Simulation summary

Formula, Space group, Theory, Calculated band gap E_g [eV]
ordered Hf₀.₅Zr₀.₅O₂, "P4̄m2, no. 115", r2SCAN0, 7.06